Cs2NiFeO4 [Cm, No. 8] by r²SCAN+rVV10 → ρ 5.21 g cm⁻³, energy relative to the most stable decomposition products 32 meV atom⁻¹, cohesive energy of the solid 4.42 eV per atom